Q: What does r²SCAN give for CuSrF4 (Pnma, no. 62)?
A: The magnetic moment per atom is 0.00 μB per atom.

Task: estimate the r2SCAN+rVV10 result for V3Sb4 (C2/m, no. 12).
Answer: average volume per atom 21.2 A^3/atom

Q: What does r²SCAN give for Pa2ZnSi2 (P4/mbm)?
A: The average volume per atom is 19.6 A^3/atom.

Task: estimate the r²SCAN result for GeN (Cmc21, no. 36).
Answer: magnetic moment per atom 0.00 μB per atom

Task: estimate the r2SCAN+rVV10 result for Ru2MgTe5 (Imm2, no. 44).
Answer: crystallographic density Dx 7.52 g/cc, energy relative to the most stable decomposition products 257 meV per atom, cohesion energy 3.78 eV atom⁻¹ and density of states at the Fermi level 0.19 per eV per atom

Task: estimate the r²SCAN result for Al6CuNiLa2 (I41md, no. 109).
Answer: average volume per atom 19.4 A^3/atom

Q: What does r2SCAN+U give for NiVO5As (C2/c, no. 15)?
A: The formation enthalpy is -1.75 eV atom⁻¹.

Q: What does r2SCAN, at 300 K with vibrations give for OsBaO3 (Pm-3m, no. 221)?
A: The V(300 K) from r2SCAN with phonon contributions is 13.21 A^3/atom.

Q: What does r2SCAN+DMFT at 600 K with a fixed double counting, paramagnetic give for Ni2Mo3N6 (P63/mcm) (double counting: fixed, bands: r2scan, kelvin: 600)?
A: The Eg (DMFT, paramagnetic) is 0.0 eV, the largest PM-state long-lived site magnetic moment along one axis calculated with DMFT is 0.33 μB and the largest single-axis instantaneous local moment from dynamical mean-field theory is 1.67 μB.

Task: estimate the r²SCAN result for AgCuPdO2 (C2/m).
Answer: formation enthalpy -0.51 eV atom⁻¹

Task: estimate the r²SCAN result for La5GdO8 (P3m1).
Answer: spin-spiral energy gain over the lowest collinear state 0.0 meV per magnetic atom, spin-spiral twist rate q 0 ° per nm, angular deviation δθ from collinearity for the nearest twisted spin pair in the magnetic spiral 0.00 deg and share of the cost of twisting the spins removed by exchange frustration 55 %

Task: estimate the r2SCAN with spin-orbit coupling in second variation result for Cr3CoTe6 (P-31c, no. 163).
Answer: orbital contribution μL to the moment of the most magnetic atom in r²SCAN 0.012 μB

Task: estimate the r2SCAN+rVV10 result for BiNi2Fe (Amm2, no. 38).
Answer: crystallographic density Dx 9.58 g/cc, energy relative to the most stable decomposition products 65 meV per atom, cohesion energy 4.35 eV atom⁻¹ and density of states at the Fermi level 0.54 per eV per atom

Task: estimate the HSE06+D3 result for C4H2O2N4Se9 (C2, no. 5).
Answer: magnetic moment per atom 0.00 μB per atom

Q: What does r²SCAN give for SrCuZnF7 (Pnma)?
A: The formation enthalpy is -2.72 eV atom⁻¹.

Q: What does r²SCAN give for Fe2LaSiC (Cmcm, no. 63)?
A: The formation enthalpy is -0.29 eV atom⁻¹.